| Formula | Case | Functional | Remark | Result |
|---|---|---|---|---|
| ferroelectric orthorhombic HfO₂ | substitutional aluminum on the hafnium site neighboring substitutional yttrium on the hafnium site (Al_Hf–Y_Hf), -1 charge state, S = 1/2, symmetry close to C1 | hybrid DFT (HSE06) | this charge is never the stable one; the electron may be partly the host's own | sum of Al atomic spin populations -0.01 electrons; sum of Hf atomic spin populations -0.01 electrons; sum of O atomic spin populations 1.02 electrons; sum of Y atomic spin populations 0.00 electrons |
| hydroxylated α-cristobalite SiO₂(101) with 4.9 single silanols per nm² | reaction O-GaEt2* + O3 → O-GaEt(OOOEt)* (oxidant's insertion; following O-H* + GaEt3 → O-GaEt2* + C2H6; the grafted Ga is bonded to one O and one OH of the surface), periodic surface cell, 1.63 nm² | ωB97M-V//r²SCAN+rVV10 | not checked against measurements; a barrierless path may exist; a higher saddle may lie on the way; one determinant describes ozone poorly; the saddle covers only a later part of the step | Ea (relative to the path's starting point) 0.05 eV; apparent barrier referenced to separated reactants -0.81 eV |